Computed values

LaZn2Ga (space group Pmma, no. 51) by WC -> mean density of states in a window of roughly ±0.4 eV centred on EF 0.458 states/eV per atom
Al6C3N2 (space group R-3m, no. 166), Se dopant on a C site (6-fold site), 1 of 12 replaced by HSE06 (remark: doubtful) -> net magnetic moment of the simulation cell (spin only) 0.000 μ_B
CuSn2 (100) (space group Pnma, no. 62), 5.3 Å thin film by r²SCAN -> surface energy 0.50 J/m2
Hf4ZrCo5 (101) (space group P4/mmm, no. 123), 9.2 Å thin film by HISS -> calculated band gap 0.00 eV
In3Al2N2P3 (010) (space group Imm2, no. 44), 7.7 Å thin film by r²SCAN -> surface energy 0.98 J/m2
Al5P4Sb (010) (space group Cm, no. 8), 7.9 Å thin film by EV93 -> ionization energy 5.25 eV
Li2BaSrSb2 (11-20) (space group P-3m1, no. 164), 9.7 Å thin film by HSE06 -> calculated band gap 1.53 eV
V4Pd3AuNi16 (space group P-43m) by PET-OMat-S (machine-learned potential) -> mean atomic volume 12.0 Å³ per atom
TaNb2Rh3 (space group P4/mmm, no. 123), W dopant on a Ta site, 1 of 4 replaced by optB88-vdW (remark: doubtful: it includes the strain energy of another functional's geometry) -> ΔE_sub 0.64 eV
Rh2Al5 (space group P6_3/mmc, no. 194) by r2SCAN+SOC -> mean density of states in a window of roughly ±0.4 eV centred on EF 0.155 states/eV per atom
Cd2HgZn3S6 (space group P3m1), Cl substituting for S (next to 1 Hg and 3 Zn), 1 in 18 by GGA-PBEsol (remark: doubtful) -> ΔE_sub 0.89 eV
CrWCN (space group P3m1, no. 156) by OFR2 -> mean density of states in a window of roughly ±0.2 eV centred on EF 0.535 states/eV per atom, average band velocity magnitude at EF 3.428 10⁵ m/s
Nb2WSe6 (space group C2/m, no. 12) by N12 -> mean density of states in a window of roughly ±0.4 eV centred on EF 0.359 states/eV per atom
β-Ti3Au by r²SCAN -> mean density of states in a window of roughly ±0.4 eV centred on EF 0.977 states/eV per atom
Mg4Pt2Ga3 (100) (space group C2/m, no. 12), 13.6 Å thin film by LDA -> workfunction 2.95 eV
UFe4Sn2 (space group P42/mnm) by LDA (remark: doubtful) -> calculated band gap 0.00 eV
In2Ga3Sb5 (space group F222, no. 22) by r2SCAN+rVV10 -> mean density of states in a window of roughly ±0.4 eV centred on EF 0.377 states/eV per atom
TiNbAu (space group P4/nmm, no. 129), neutral Au-on-Nb antisite, calculated in a cell of 24 atoms by BEEF-vdW -> mean density of states in a window of roughly ±0.4 eV centred on EF 0.835 states/eV per atom
EuMg2Sb2 (space group P-3m1, no. 164), Y dopant on a Eu site, 1 of 6 replaced by HSE06 (remark: doubtful: it includes the strain energy of another functional's geometry) -> ΔE_sub 0.86 eV
Ga4AlP3Sb2 (space group Cm, no. 8), Pb dopant on a Ga site (site 2 of 4), 1 of 12 replaced by MS0 (remark: doubtful: it includes the strain energy of another functional's geometry) -> ΔE_sub 1.90 eV
KFeAgF6 (space group C2, no. 5), neutral F vacancy (site 3 of 3), calculated in a cell of 27 atoms by HSE06 (remark: doubtful: the cells may be in different spin or electronic states, so their differences needn't come from the stated change) -> calculated largest gap near EF 1.822 eV, calculated gap between the highest occupied and lowest unoccupied levels 1.822 eV, net magnetic moment of the simulation cell (spin only) 15 μ_B
TiIr2In (110) (space group P4/mmm, no. 123), 6.3 Å thin film by HSE06 -> workfunction 4.54 eV
Pt2Cu (001) (space group I4/mmm, no. 139), 11.2 Å thin film by HSE12 -> calculated band gap 0.00 eV
ZrTiPd14 (space group P4/mmm, no. 123), neutral Pd vacancy (site 5 of 5), calculated in a cell of 32 atoms by HSE06 -> mean density of states in a window of roughly ±0.4 eV centred on EF 0.528 states/eV per atom
HfSn4S3Se7 (space group P3m1, no. 156) by LDA -> calculated gap between the highest occupied and lowest unoccupied levels 0.122 eV
YSc2Pd4In (space group R-3m), (10-10) surface, 6.7 Å film by r2SCAN+D3(BJ) -> surface energy 1.67 J/m2
CsCl-type TiZn, neutral Ti-on-Zn antisite, calculated in a cell of 32 atoms by LDA (remark: doubtful: the moment doesn't fit the electron count, so bands are partly filled on this k-mesh) -> calculated gap between the highest occupied and lowest unoccupied levels 0.000 eV
VCr (space group Imma) by vdW-DF-cx (remark: doubtful: it includes the strain energy of another functional's geometry) -> formation energy from the elements -0.08 eV per atom
UHg2 (space group P6/mmm), (10-11) surface, 9.8 Å film by GGA-PBEsol -> workfunction 3.96 eV
LiBaOH (space group P4/nmm, no. 129), neutral O vacancy, 32-atom simulation cell, with respect to the elemental phases by MACE-MPA-0 (machine-learned potential) -> formation energy 6.61 eV
TaNb14Sb (space group P4/mmm, no. 123), neutral Nb vacancy (site 1 of 5), calculated in a cell of 32 atoms by AM05 -> mean density of states in a window of roughly ±0.4 eV centred on EF 1.151 states/eV per atom
NbWMo, (110) film, about 8 Å thick ({10-10} on the underlying hexagonal axes) by optB88-vdW -> workfunction 4.22 eV